Simulation summary

We ran transition-state theory on HSE06-D3(BJ)//r2SCAN+rVV10 on the etch step (*CH2)(*O)2SiF + HF(g) + NH3(g) → (*O)2SiF2 + *CH3 + NH3(g) (HF breaking the Si-C back bond, with NH3 as the proton's relay; CH2 in place of one of the site's O neighbours) on α-cristobalite SiO<sub>2</sub>(101) with 4.9 ≡Si-OH per nm² (one OH per surface Si bearing it) (A = 1.63 nm² per surface cell) (remark: r2SCAN+rVV10 missed its lab check on barriers) and found that its log10 of the rate constant (s⁻¹) from the adsorbed state at 25 °C is -27.0, its log10 of the rate constant (s⁻¹) from the adsorbed state at 250 °C is -10.2 and its log10 of the rate constant (s⁻¹) from the adsorbed state at 600 °C is -1.2.